Simulation summary

- splitting of chemisorbed RuCl₄ into adsorbed RuCl₃ and a chlorine adatom on Al-terminated RuAl(100): optB88-vdW//rev-vdW-DF2 (remark: the same calculation in rev-vdW-DF2 missed its lab check) energy barrier for the surface reaction from the adsorbed initial state 0.47 eV, transition-state energy referenced to the vapor-phase reactant -6.47 eV